Computed values

## SrCaIrGaO6 (space group #8), under uniaxial strain of -2% in the [001] direction
GGA-PBEsol results
remark: doubtful: two programs disagree under PBEsol
DOS near EF (about ±0.2 eV): 0.525 states/eV per atom
spin polarization ratio near the Fermi energy: -32.96 %

## Y3NiZn2Al3 (space group #189), +2% axial strain along [0001] at fixed cross-section
GGA-PBEsol results
DOS near EF (about ±0.2 eV): 0.720 states/eV per atom
energy relative to the unstrained structure: 2.080 meV/atom
uniaxial stress σ (positive in tension): 2.064 GPa

## Ti3Mo (space group #139)
v2-sregTM results
remark: doubtful: the average over energy may be far from the value at the Fermi level itself, and can even change the other way
DOS near EF (about ±0.2 eV): 1.433 states/eV per atom

## Zr4Te5S (space group C2/m), -3% biaxial strain in the (010) plane
GGA-PBEsol results
remark: doubtful
DOS near EF (about ±0.2 eV): 0.361 states/eV per atom